DFT results

MgPd3Co2 (P-3m1) was studied in PBEsol, where its calculated band gap equals 0.00 eV.
cubic PtGeTe (No. 198) was studied in PBEsol0, where its calculated band gap equals 1.18 eV.